When trigonal Ca₂Zn₄S₅Se in P3m1, #156 is calculated with DFT-r2SCAN, the E_form is -1.27 eV atom⁻¹. We ran DFT-r2SCAN on tetragonal AgCu₂I₄ in I4̄, #82 and found that its E_form is -0.38 eV atom⁻¹. We ran PET-MAD-S 1.6 (machine-learned potential) on trigonal Li₃HF₂ in P3̄m1, #164 and found that its E_form is -2.28 eV atom⁻¹. We ran optB88-vdW on triclinic Cs₂Ag₂ZrS₃Se in P1, #1 and found that its E_form is -1.20 eV atom⁻¹. When WRu3N4 in Cmm2 is calculated with DFT-PBEsol, the E_form is 0.27 eV atom⁻¹. We ran DFT-PBEsol on tetragonal Ga₅As₂Sb₃ in I4̄m2, #119 and found that its E_form is -0.17 eV atom⁻¹. When rhombohedral CdSnTe₂ in R3̄m, #166 is calculated with PET-OMAD-S (machine-learned potential), the E_form is -0.29 eV atom⁻¹. When tetragonal SrMg₄Ge₃ in P4/mmm, #123 is calculated with SCAN (remark: doubtful: it includes the strain energy of another functional's geometry), the E_form is -0.44 eV atom⁻¹. When monoclinic Pd₃PtIn₄ in Pm, #6 is calculated with DFT-HSE06, the E_form is -0.68 eV atom⁻¹. We ran rVV10 on LaHF2 in R3m and found that its E_form is -2.98 eV atom⁻¹. We ran PET-MAD-S 1.6 (machine-learned potential) on monoclinic Zr₃C₂ in C2/m, #12 and found that its E_form is -0.91 eV atom⁻¹. When tetragonal Al₆MoWCo₄ in I4/mmm, #139 is calculated with AM05 (remark: doubtful: it includes the strain energy of another functional's geometry), the E_form is -0.39 eV atom⁻¹. We ran DFT-PBEsol on Ti3In in Pmmn and found that its E_form is -0.17 eV atom⁻¹. We ran SCAN+rVV10 on orthorhombic Sr₂CuPdAl₆ in Amm2, #38 and found that its E_form is -0.47 eV atom⁻¹. When hexagonal Zr₅MoC₂N₄ in P6̄m2, #187 is calculated with OFR2, the E_form is -1.29 eV atom⁻¹. When triclinic As₃P in P1̄, #2 is calculated with rVV10, the E_form is 0.04 eV atom⁻¹.